a-SiAlGeBO$_x$ (Si:Al:Ge:B = 40:25:22:13) / r2SCAN+rVV10 (remark: a learned potential made the glass; the cells have voids) / high-frequency dielectric constant ε$_∞$: 2.37 / relative permittivity ε$_r$ (static): 5.00
amorphous Si93Ba7 oxynitride with 77% N / r2SCAN+rVV10 (remark: a learned potential made the glass) / high-frequency dielectric constant ε$_∞$: 3.66 / relative permittivity ε$_r$ (static): 8.61
amorphous C35H34Si31 at 2.326 g/cm³ / r2SCAN+rVV10 (remark: a learned potential made the glass) / high-frequency dielectric constant ε$_∞$: 5.63 / relative permittivity ε$_r$ (static): 8.24
a-B–C–N (66 at.% B, 8 at.% C and 26 at.% N, density 3.087 g/cm³) / r2SCAN+rVV10 (remark: a learned potential made the glass; the glass is under strong stress) / high-frequency dielectric constant ε$_∞$: 10.1 / relative permittivity ε$_r$ (static): 15.6
a-Sn-In-Ga-O (cation ratio Sn:In:Ga = 42:31:27) / r2SCAN+rVV10 (remark: a learned potential made the glass) / high-frequency dielectric constant ε$_∞$: 4.19 / relative permittivity ε$_r$ (static): 13.8
a-ZnGaO$_x$ (Zn:Ga = 54:46) / r2SCAN+rVV10 (remark: a learned potential made the glass) / high-frequency dielectric constant ε$_∞$: 3.78 / relative permittivity ε$_r$ (static): 11.6
a-Hf-Al-O-N (cation ratio Hf:Al = 57:43, N/(N+O) = 0.5) / r2SCAN+rVV10 (remark: a learned potential made the glass) / high-frequency dielectric constant ε$_∞$: 5.02 / relative permittivity ε$_r$ (static): 19.1
a-InSiO$_x$ (In:Si = 93:7) / r2SCAN+rVV10 (remark: a learned potential made the glass) / high-frequency dielectric constant ε$_∞$: 4.33 / relative permittivity ε$_r$ (static): 14.5
a-In-Sn-O (cation ratio In:Sn = 83:17) / r2SCAN+rVV10 (remark: a learned potential made the glass) / high-frequency dielectric constant ε$_∞$: 4.49 / relative permittivity ε$_r$ (static): 16.3
a-AlLuSiO$_x$ (Al:Lu:Si = 56:33:11) / r2SCAN+rVV10 (remark: a learned potential made the glass) / high-frequency dielectric constant ε$_∞$: 3.05 / relative permittivity ε$_r$ (static): 10.3
amorphous Zn74Mg15Zr11 oxide / r2SCAN+rVV10 (remark: a learned potential made the glass) / high-frequency dielectric constant ε$_∞$: 3.99 / relative permittivity ε$_r$ (static): 13.5
a-Ge–Te–Se (30 at.% Ge, 22 at.% Te and 48 at.% Se) / r2SCAN+rVV10 (remark: a learned potential made the glass) / high-frequency dielectric constant ε$_∞$: 8.59 / relative permittivity ε$_r$ (static): 14.3